First-principles data

A neutral Si vacancy in CoTi2Si2 in P4/mbm (30-atom cell) was studied in r2SCAN+rVV10, where its density of states within about 0.4 eV of the Fermi level equals 0.569 states/eV per atom. Within r2SCAN+D3(BJ), a 2D sheet of PtZrSe₄ in No. 12 (1-layer) is found to have a formation energy of -0.9 eV per atom. A (100) slab of MnRaSbF in No. 129 (slab thickness = 6.7 Å) was studied in r²SCAN (remark: not the ground state), where its density of states within about 0.2 eV of the Fermi level equals 0.383 states/eV per atom, its spin polarisation near the Fermi level equals 80.31 % and its largest spin moment on one atom equals 3.597 μB. AuCuCs₂Cl₆ in No. 139 was studied in GGA-PBEsol, where its formation energy equals -1.2 eV per atom. A neutral W vacancy (site 1 of 2) in TiW3N4 in Imm2 (32-atom cell, from the pure elements) was studied in HSE06 (remark: doubtful: it includes the strain energy of another functional's geometry), where its formation energy equals -1.2 eV. Within HSE06, a (010) slab of In₂B₂PAs₃ in No. 8 (slab thickness = 3.7 Å) is found to have an electron affinity of 3.8 eV. The (001) surface of LaRhGe in C2/m (10.4 Å film) was studied in r²SCAN, where its work function equals 2.5 eV. Within r²SCAN, a neutral platinum vacancy (V_Pt) in Al₄PtIr₃ in No. 123 (supercell size: 32 atoms, reference: pure elements) is found to have a formation energy of 1.7 eV. Within r²SCAN, RbLi2InCl6 in R-3 is found to have a formation energy of -1.9 eV per atom. CuNa₂N in No. 123 was studied in r²SCAN, where its density of states within about 0.4 eV of the Fermi level equals 0.281 states/eV per atom. Within HSE06, a neutral P vacancy (next to 4 La and 2 Y) in LaYP2 in P4/mmm (32-atom cell) is found to have a density of states within about 0.4 eV of the Fermi level of 0.211 states/eV per atom. Ti2W in P21/m was studied in HSE06, where its density of states within about 0.2 eV of the Fermi level equals 0.954 states/eV per atom. Ga₅In₃Se₄S₄ in No. 156 was studied in rVV10, where its computed widest gap near the Fermi level equals 0.258 eV and its computed gap between filled and empty levels equals 0.258 eV. A (11-20) slab of Al₂PAs in No. 187 (slab thickness = 7.3 Å) was studied in MVS, where its work function equals 6.0 eV. Within GGA-PBEsol, Ru₈Ni in No. 139 is found to have a formation energy of 0.1 eV per atom. Within r²SCAN, a neutral silicon vacancy (V_Si) in In₂AuBaSi in No. 107 (supercell size: 25 atoms, reference: pure elements) (remark: doubtful) is found to have a formation energy of 1.1 eV. A (111)-oriented slab of MnCs₂Br₆ (ca. 12 Å thick, in the ordered crystal's own setting, outermost Cs sites occupied by Rb) was studied in GGA-PBEsol, where its electron affinity equals 5.2 eV. Al₈CuPtIr₂ in No. 89 was studied in GGA-PBEsol, where its density of states within about 0.4 eV of the Fermi level equals 0.420 states/eV per atom. ZnBa in No. 194 was studied in BEEF-vdW, where its density of states within about 0.2 eV of the Fermi level equals 0.821 states/eV per atom. Within rSCAN, Ni₆SnMn in No. 225 (remark: doubtful: it includes the strain energy of another functional's geometry) is found to have an energy of mixing from MnNi3 and SnNi3 in the Pm-3m structure of 38.40 meV/atom. Within PET-OMat-S (machine-learned potential), VNb₂Ge₆ in No. 21 is found to have a bulk modulus of 139 GPa. Within rVV10, InGaGe2Te6 in P312 is found to have a density of states within about 0.4 eV of the Fermi level of 0.363 states/eV per atom, a shear modulus (Hill average) of 12.73 GPa, a Young's modulus (Hill average) of 33.09 GPa, a highest zone-centre vibration of the computed cell of 255.5 cm⁻¹, an energy of mixing from InGeTe3 and GaGeTe3 in the P-31m structure of 1.306 meV/atom and a Poisson's ratio (Hill average) of 0.299. When VO2 (monoclinic) is measured, the band gap is 0.6 eV (semiconducting phase, approximate value). vanadium dioxide in No. 63 was studied in HSE06 (remark: doubtful), where its computed band gap equals 1.2 eV. Within SCAN, a (001) slab of PbLaO₂Cl in No. 11 (slab thickness = 15.8 Å) is found to have an electron affinity of 2.1 eV. Within vdW-DF-cx, a (110) slab of CuZr₄Sc in No. 123 (slab thickness = 8.9 Å) (remark: doubtful: it includes the strain energy of another functional's geometry) is found to have a surface energy of 1.9 J/m². Within MACE-MPA-0 (machine-learned potential), a neutral zinc vacancy (V_Zn) in Zn₄IrY in No. 216 (supercell size: 24 atoms, reference: pure elements) is found to have a formation energy of 0.7 eV. Within HSE06, a (10-10) slab of palladium(II,IV) fluoride in No. 150 (slab thickness = 10.9 Å) (remark: doubtful: it includes the strain energy of another functional's geometry) is found to have a surface energy of 0.1 J/m². Within MS-PBEl, CsRbLi2Cd2Te4 in C222 is found to have an energy of mixing from CsLiCdTe2 and RbLiCdTe2 in the I-4m2 structure of 1.562 meV/atom. Within r²SCAN, W₂Ir₂PO₉ in No. 6 (intermediate pair configuration) (remark: doubtful) is found to have an interaction energy of the pair (negative for attraction) of -0.886 eV. Within BEEF-vdW, Al₄CrHf in No. 51 is found to have a magnetic moment of 0.2 μB per atom. Within HSE06, substitutional phosphorus on the nitrogen site (P_N) in SnMg₂SiN₄ in No. 121 (12.5% P doping) is found to have a lattice constant a of 4.631 Å, a lattice constant c of 9.742 Å, a mean distance from the doped site to its nearest neighbour of 2.151 Å and a change in volume per atom of 8.797 %. Within r²SCAN, a (001)-oriented slab of AgPt₅Mg₆ (film thickness ca. 14 Å, Miller indices {101} in the underlying tetragonal lattice, In substitution at the outermost Mg positions) is found to have a density of states within about 0.2 eV of the Fermi level of 0.281 states/eV per atom.